Relaxed structures from a DFT study of atomic Cl adsorbed on Ni-terminated δ-Ni2Si(100) (axes b < a < c) precovered with 13.4 Si per nm²

They can include metastable forms and reference structures, such as a clean host or a free molecule. Learned potentials proposed many of the starting structures, and made any amorphous part.

A slab (ClNi48Si38), relaxed in rev-vdW-DF2 with the first 32 atoms held:
87
Lattice="10.2355 0 0 -0.551 10.2207 0 0 0 22.5" pbc="T T F"
Ni 0.311 1.679 6
Ni 7.85 4.234 6
Ni 5.154 6.789 6
Ni 2.457 9.344 6
Ni 4.737 0.949 6.646
Ni 2.041 3.504 6.646
Ni 9.58 6.059 6.646
Ni 6.883 8.614 6.646
Si 9.008 0.055 6.872
Si 6.311 2.61 6.872
Si 3.615 5.165 6.872
Si 0.918 7.72 6.872
Si 2.542 1.332 7.232
Si -0.155 3.887 7.232
Si 7.384 6.443 7.232
Si 4.687 8.998 7.232
Ni 8.507 2.226 7.459
Ni 5.81 4.782 7.459
Ni 3.114 7.337 7.459
Ni 0.417 9.892 7.459
Ni 6.777 0.401 8.104
Ni 4.081 2.956 8.104
Ni 1.384 5.511 8.104
Ni 8.923 8.067 8.104
Ni 0.762 2.154 8.508
Ni 8.3 4.709 8.508
Ni 5.604 7.264 8.508
Ni 2.907 9.819 8.508
Ni 9.268 0.329 9.154
Ni 6.571 2.884 9.154
Ni 3.874 5.439 9.154
Ni 1.178 7.994 9.154
Si 5.001 1.226 9.32
Si 2.302 3.783 9.294
Si 9.847 6.336 9.303
Si 7.141 8.895 9.292
Si 8.777 2.485 9.734
Si 6.051 5.075 9.712
Si 3.371 7.621 9.695
Si 0.692 10.165 9.685
Ni 2.802 1.604 9.921
Ni 0.107 4.165 9.911
Ni 7.653 6.73 9.883
Ni 4.933 9.266 9.933
Ni 7.245 0.855 10.588
Ni 4.52 3.486 10.639
Ni 1.904 6.011 10.647
Ni 9.425 8.608 10.683
Ni 7.789 4.214 11
Ni 0.267 1.518 11.134
Ni 4.999 6.705 11.152
Ni 2.338 9.224 11.191
Ni 4.654 0.913 11.598
Ni 2.004 3.477 11.553
Ni 9.502 6.022 11.561
Ni 6.87 8.543 11.552
Si 6.226 2.523 11.894
Si 0.846 7.62 11.972
Si 2.445 1.282 12.149
Si 10.023 3.82 12.149
Si 3.536 5.084 12.118
Si 7.273 6.352 12.089
Si 8.379 10.185 12.056
Si 4.654 8.93 12.176
Ni 8.431 2.249 12.411
Ni 5.833 4.678 12.572
Ni 3.12 7.311 12.842
Ni 0.35 9.878 12.879
Ni 6.734 0.308 13.03
Ni 1.244 5.443 13.054
Ni 3.917 2.884 13.227
Ni 8.751 7.84 13.196
Si 2.466 9.373 13.709
Si 0.077 1.608 13.811
Si 5.063 6.565 13.858
Si 1.802 3.336 14.038
Si 7.553 3.92 14.037
Si 9.299 5.698 14.05
Si 4.684 0.88 14.101
Si 6.688 8.413 14.052
Si 8.086 1.658 14.687
Si 1.858 7.007 14.727
Si 0.044 8.521 14.719
Si 5.138 4.261 14.796
Si 6.526 0.045 15.473
Si 0.923 5.018 15.527
Cl -0.39 9.34 16.592

A slab (ClNi48Si38), relaxed in rev-vdW-DF2 with the first 32 atoms held:
87
Lattice="10.2355 0 0 -0.551 10.2207 0 0 0 22.5" pbc="T T F"
Ni 0.311 1.679 6
Ni 7.85 4.234 6
Ni 5.154 6.789 6
Ni 2.457 9.344 6
Ni 4.737 0.949 6.646
Ni 2.041 3.504 6.646
Ni 9.58 6.059 6.646
Ni 6.883 8.614 6.646
Si 9.008 0.055 6.872
Si 6.311 2.61 6.872
Si 3.615 5.165 6.872
Si 0.918 7.72 6.872
Si 2.542 1.332 7.232
Si -0.155 3.887 7.232
Si 7.384 6.443 7.232
Si 4.687 8.998 7.232
Ni 8.507 2.226 7.459
Ni 5.81 4.782 7.459
Ni 3.114 7.337 7.459
Ni 0.417 9.892 7.459
Ni 6.777 0.401 8.104
Ni 4.081 2.956 8.104
Ni 1.384 5.511 8.104
Ni 8.923 8.067 8.104
Ni 0.762 2.154 8.508
Ni 8.3 4.709 8.508
Ni 5.604 7.264 8.508
Ni 2.907 9.819 8.508
Ni 9.268 0.329 9.154
Ni 6.571 2.884 9.154
Ni 3.874 5.439 9.154
Ni 1.178 7.994 9.154
Si 5.002 1.224 9.321
Si 2.303 3.786 9.292
Si 9.848 6.338 9.303
Si 7.143 8.896 9.304
Si 8.779 2.487 9.733
Si 6.052 5.067 9.716
Si 3.371 7.619 9.699
Si 0.689 10.158 9.696
Ni 2.801 1.602 9.912
Ni 0.113 4.163 9.915
Ni 7.647 6.729 9.887
Ni 4.933 9.262 9.937
Ni 7.245 0.858 10.589
Ni 4.525 3.474 10.633
Ni 1.891 6.048 10.672
Ni 9.433 8.591 10.676
Ni 7.798 4.209 11
Ni 0.266 1.534 11.123
Ni 5.029 6.709 11.129
Ni 2.333 9.207 11.183
Ni 2.015 3.474 11.54
Ni 9.516 6.022 11.542
Ni 4.652 0.906 11.595
Ni 6.874 8.544 11.564
Si 6.224 2.516 11.91
Si 8.379 10.186 12.048
Si 2.449 1.291 12.141
Si 3.542 5.086 12.108
Si 7.306 6.363 12.106
Si 0.816 7.642 12.091
Si -0.202 3.83 12.16
Si 4.644 8.913 12.184
Ni 8.439 2.246 12.415
Ni 5.844 4.684 12.546
Ni 3.121 7.286 12.842
Ni 0.339 9.924 12.845
Ni 6.721 0.305 13.028
Ni 1.267 5.428 13.025
Ni 3.907 2.888 13.23
Ni 8.813 7.851 13.21
Si 2.421 9.351 13.674
Si 5.067 6.58 13.845
Si 0.07 1.611 13.861
Si 7.571 3.95 14.019
Si 4.647 0.858 14.095
Si 1.792 3.379 14.072
Si 9.318 5.722 14.052
Si 6.71 8.408 14.058
Si 8.053 1.666 14.676
Si 5.144 4.278 14.767
Si 0.054 8.678 14.832
Si 2.077 7.167 14.949
Si 6.499 0.041 15.467
Si 0.934 5.172 15.485
Cl 3.364 7.734 16.556

A slab (Ni48Si38), relaxed in rev-vdW-DF2 with the first 32 atoms held:
86
Lattice="10.2355 0 0 -0.551 10.2207 0 0 0 22.5" pbc="T T F"
Ni 0.311 1.679 6
Ni 7.85 4.234 6
Ni 5.154 6.789 6
Ni 2.457 9.344 6
Ni 4.737 0.949 6.646
Ni 2.041 3.504 6.646
Ni 9.58 6.059 6.646
Ni 6.883 8.614 6.646
Si 9.008 0.055 6.872
Si 6.311 2.61 6.872
Si 3.615 5.165 6.872
Si 0.918 7.72 6.872
Si 2.542 1.332 7.232
Si -0.155 3.887 7.232
Si 7.384 6.443 7.232
Si 4.687 8.998 7.232
Ni 8.507 2.226 7.459
Ni 5.81 4.782 7.459
Ni 3.114 7.337 7.459
Ni 0.417 9.892 7.459
Ni 6.777 0.401 8.104
Ni 4.081 2.956 8.104
Ni 1.384 5.511 8.104
Ni 8.923 8.067 8.104
Ni 0.762 2.154 8.508
Ni 8.3 4.709 8.508
Ni 5.604 7.264 8.508
Ni 2.907 9.819 8.508
Ni 9.268 0.329 9.154
Ni 6.571 2.884 9.154
Ni 3.874 5.439 9.154
Ni 1.178 7.994 9.154
Si 5.002 1.225 9.316
Si 2.303 3.787 9.294
Si 9.849 6.339 9.313
Si 7.142 8.895 9.292
Si 8.777 2.487 9.729
Si 6.054 5.069 9.712
Si 3.369 7.616 9.7
Si 0.693 10.159 9.698
Ni 2.803 1.607 9.911
Ni 0.111 4.164 9.911
Ni 7.649 6.728 9.886
Ni 4.932 9.263 9.93
Ni 7.244 0.859 10.591
Ni 4.527 3.479 10.637
Ni 1.877 6.049 10.67
Ni 9.435 8.585 10.674
Ni 7.793 4.205 11.004
Ni 0.267 1.545 11.115
Ni 5.025 6.706 11.132
Ni 2.339 9.2 11.192
Ni 2.009 3.481 11.549
Ni 6.868 8.546 11.549
Ni 4.659 0.912 11.591
Ni 9.511 6.013 11.562
Si 6.231 2.519 11.908
Si 8.383 10.182 12.036
Si 2.454 1.289 12.133
Si 3.547 5.085 12.101
Si 7.29 6.359 12.098
Si 0.81 7.638 12.101
Si 10.021 3.82 12.15
Si 4.65 8.926 12.174
Ni 8.44 2.237 12.428
Ni 5.843 4.678 12.566
Ni 3.141 7.29 12.816
Ni 0.352 9.914 12.809
Ni 6.73 0.3 13.034
Ni 1.262 5.416 13.048
Ni 3.914 2.879 13.231
Ni 8.781 7.851 13.189
Si 2.429 9.347 13.702
Si 0.077 1.583 13.853
Si 5.063 6.564 13.858
Si 7.561 3.924 14.042
Si 4.662 0.858 14.091
Si 1.8 3.342 14.055
Si 9.302 5.713 14.063
Si 6.707 8.404 14.053
Si 8.07 1.654 14.695
Si 1.73 7.108 14.65
Si 5.142 4.26 14.786
Si -0.073 8.794 14.871
Si 6.506 0.037 15.466
Si 0.935 5.084 15.528
